Simulation summary

CdMg4S3Se2 (space group R3m, No. 160)
functional: HSE06
calculated band gap: 3.27 eV

Cd2Hg2S3Te (space group P3m1)
functional: PET-OMat-S (machine-learned potential)
remark: without LO-TO splitting
top optical phonon: 270 cm-1

VFe5Sn2Ge2 (space group Cm, No. 8)
functional: RPBE
remark: doubtful
net moment: 0.89 μB/atom

SiGe3 (space group P-6m2, No. 187), +1% uniaxial strain along [1-100]
functional: PBEsol
energy relative to the unstrained cell: 0.945 meV/atom
uniaxial stress, positive in tension: 1.379 GPa